gaseous GeMe3(dmae) (name: (2-dimethylaminoethoxy)trimethylgermane) was studied in G0W0@ωB97X-D3(BJ)//ωB97X-D3(BJ) (remark: not checked against measurements), where its binding energy of occupied level 23 (counted from the highest, with levels of like energy grouped) equals 30.0 eV.